{"compound": "Cd2ZnF6", "space_group": "Immm", "method": "DFT (PBE)", "calculated smallest direct gap [eV]": 3.174}
{"compound": "Ca2BiNbO6", "space_group": "Amm2", "method": "r2SCAN meta-GGA", "calculated smallest direct gap [eV]": 3.614}